DFT results

Li4ZrO4 (lithium orthozirconate) in No. 63 by r2SCAN → net magnetic moment μ 0.0 μB/atom
Ti17Ru31Ge16 in No. 217 by r2SCAN → bulk modulus 244 GPa